{"compound": "Ga₂Mg₂S₅", "space_group": "P3̄m1, #164", "method": "Meep, on r2SCAN+rVV10 with the gap of HSE06", "wire-grid polarization extinction ratio (PER) at 193 nm [dB]": 32.2, "WGP transmittance T at λ = 193 nm [%]": 23}
{"compound": "Cu₂MgSm₂", "space_group": "P4/mbm, #127", "method": "linear response in r2SCAN", "λ_e-ph": 0.60}
{"compound": "CoNa₅O₂Se", "space_group": "P4/mmm, #123", "method": "r2SCAN+rVV10", "formation enthalpy [eV per atom]": -1.27}
{"compound": "AlInP₂", "space_group": "P4̄m2, #115", "method": "PBEsol, with HSE06's band energies", "μ(m*_DOS/m_0)^(3/2) for holes [cm²/Vs]": 99, "μ_h ⊥ c (tetragonal, trigonal or hexagonal) [cm²/Vs]": 220}